Computed values

Task: estimate the HSE result for monoclinic TaRbP2O8 (space group C2/m).
Answer: formation energy -2.64 eV per atom

Task: estimate the DFT-LDA result for Ti2Co4Al3 (space group P-3m1) (remark: doubtful).
Answer: formation energy -0.59 eV per atom

Q: What does HSE give for cubic intermetallic NiInSn (space group F-43m)?
A: The formation energy is -0.25 eV per atom.

Q: What does LDA+SOC give for tetragonal intermetallic LiPtPd2 (space group P4/mmm) (remark: doubtful: it includes the strain energy of another functional's geometry)?
A: The formation energy is -0.29 eV per atom.

Task: estimate the MS1 result for monoclinic Pb2SnHgSe4 (lead tin mercury selenide) (space group P2/m) (remark: doubtful: it includes the strain energy of another functional's geometry).
Answer: formation energy -0.33 eV per atom

Task: estimate the SevenNet-l3i5 (machine-learned potential) result for PtNi15 (space group P-6m2).
Answer: formation energy -0.01 eV per atom

Q: What does HSE give for cubic Be3HgS4 (beryllium mercury sulfide) (space group P-43m)?
A: The formation energy is -0.82 eV per atom.

Task: estimate the r²SCAN result for monoclinic NiV2Se6 (nickel vanadium selenide) (space group C2/m) (remark: doubtful: it includes the strain energy of another functional's geometry).
Answer: formation energy -0.60 eV per atom

Task: estimate the r²SCAN result for trigonal NbTi2O6 (niobium titanium oxide) (space group P312).
Answer: formation energy -3.10 eV per atom

Task: estimate the SevenNet-l3i5 (machine-learned potential) result for BaSrCdP2 (space group Cmc21).
Answer: formation energy -0.93 eV per atom

Q: What does GGA-PBEsol give for tetragonal Ru2LuGeSi (space group I4mm)?
A: The formation energy is -0.75 eV per atom.

Task: estimate the HSE result for hexagonal Al2SbAs (space group P-6m2) (remark: doubtful: it includes the strain energy of another functional's geometry).
Answer: formation energy -0.15 eV per atom

Q: What does HSE give for tetragonal In3GaSb4 (indium gallium antimonide) (space group P4/mmm) (remark: doubtful: it includes the strain energy of another functional's geometry)?
A: The formation energy is 0.03 eV per atom.

Q: What does GGA-PBEsol give for trigonal Mg2CaAsSb (space group P3m1)?
A: The formation energy is -0.81 eV per atom.

Task: estimate the MACE-MPA-0 (machine-learned potential) result for orthorhombic intermetallic Co2NiCuAl4 (space group Pmm2).
Answer: formation energy -0.52 eV per atom

Task: estimate the r²SCAN result for Fe8Li3ZnGe4 (space group I4/mmm) (remark: doubtful: it relaxed to a cell whose proportions differ from the given one's by over 8%).
Answer: formation energy 0.17 eV per atom